First-principles data

BaAl₂HfO₆ (barium aluminum hafnium oxide) (Imm2, orthorhombic); PBEsol (remark: doubtful: it includes the strain energy of another functional's geometry); enthalpy of formation -3.04 eV/atom